Task: estimate the HISS result for Sr2CaAg in P4mm (remark: doubtful).
Answer: average Fermi velocity 3.031 10⁵ m/s

Q: What does hybrid DFT (HSE06) give for monoclinic VYOSe2 in C2/m, no. 12 (remark: doubtful)?
A: The computed band gap E_g is 0.53 eV.